Compound  Symmetry  Case  Theory  Remark  Result  expt.
C$_5$Si$_4$Ti  No. 160  +2% biaxial strain in the (0001) plane  PET-MAD-S 1.6+D3(BJ) (machine-learned potential)  -  volume 11.1 Å³/atom  -
BaSrZr2O6  P-6m2  -  SevenNet-0 (machine-learned potential)  -  formation energy -2.87 eV/atom  -
Ag$_2$BiNbO$_6$ (silver bismuth niobium oxide)  No. 148  -  PET-OMat-S (machine-learned potential)  -  shear modulus (Hill average) 54.66 GPa; Young's modulus (Hill average) 144.6 GPa; Poisson's ratio (Hill average) 0.323; longitudinal speed of sound in a polycrystal 5.241 km/s; transverse speed of sound in a polycrystal 2.680 km/s; elastic Debye temperature 376.5 K  -
Ag$_3$AsO$_3$  No. 161  +1% biaxial strain in the (0001) plane  SevenNet-0 (machine-learned potential)  -  volume 14.7 Å³/atom  -
AuBiH$_4$ (gold bismuth hydride)  No. 65  at 2 GPa  LAK  -  computed band gap 0.00 eV  -
HgSe  P3221  -  GW (G₀W₀@PBE)  -  computed smallest direct gap 1.861 eV  HgSe (F-43m): band gap 0.0 eV (zero-gap material)
GeO2  P-3m1  -  PBE+D3  doubtful: it includes the strain energy of another functional's geometry  formation energy -1.56 eV/atom  GeO2 (phase not stated): formation enthalpy -580 kJ/mol (298 K)
HfZrO4  Pc  +3% biaxial strain in the (001) plane, other dimensions held  PET-OMat-S+D3(BJ) (machine-learned potential)  -  energy relative to the unstrained cell 31.68 meV/atom; mean in-plane stress, positive in tension 13.44 GPa  -